Computed values

Crystal  Case  Functional  Remark  Result
N adlayer on the mixed Al/Ru-terminated RuAl(110) surface  surface cell area 1.01 nm²  rev-vdW-DF2  not checked against measurements; the surface itself rearranges; at best metastable in rev-vdW-DF2; may be far too high, as forms that rebuild the surface were set aside  mean formation energy per adsorbate (13.8 per nm², against N2(g)) -0.14 eV
atomic Si adlayer on Ir(100)  surface cell area 1.19 nm²  optB88-vdW//rev-vdW-DF2  at best metastable in rev-vdW-DF2  mean formation energy per adsorbate (13.4 per nm², against SiH4(g) and H2(g)) -1.16 eV
adlayer of atomic Cu on Al/Cu-terminated θ-CuAl2(101)  surface cell area 1.41 nm²  optB88-vdW//rev-vdW-DF2  not checked against measurements; the surface itself rearranges; lies above a mixture of thinner and denser layers in rev-vdW-DF2  mean formation energy per adsorbate (4.3 per nm², against Cu(s)) -0.04 eV
adlayer of Cp on Al-terminated Ni2Al3(10-11)  surface cell area 1.21 nm²  rev-vdW-DF2  not checked against measurements  mean formation energy per adsorbate (0.8 per nm², against CH4(g) and H2(g)) 4.31 eV; mean formation energy per adsorbate (1.7 per nm², against CH4(g) and H2(g)) 4.44 eV; mean formation energy per adsorbate (2.5 per nm², against CH4(g) and H2(g)) 4.58 eV; mean formation energy per adsorbate (3.3 per nm², against CH4(g) and H2(g)) 4.82 eV; mean formation energy per adsorbate (4.1 per nm², against CH4(g) and H2(g)) 5.21 eV; mean formation energy per adsorbate (5.0 per nm², against CH4(g) and H2(g)) 5.58 eV
adlayer of Cp on Rh(100)  surface cell area 1.82 nm²  r2SCAN+rVV10//rev-vdW-DF2  not checked against measurements  mean formation energy per adsorbate (0.6 per nm², against CH4(g) and H2(g)) 3.53 eV; mean formation energy per adsorbate (1.1 per nm², against CH4(g) and H2(g)) 3.55 eV; mean formation energy per adsorbate (1.7 per nm², against CH4(g) and H2(g)) 3.59 eV; mean formation energy per adsorbate (2.2 per nm², against CH4(g) and H2(g)) 3.63 eV; mean formation energy per adsorbate (2.8 per nm², against CH4(g) and H2(g)) 3.68 eV; mean formation energy per adsorbate (3.3 per nm², against CH4(g) and H2(g)) 4.17 eV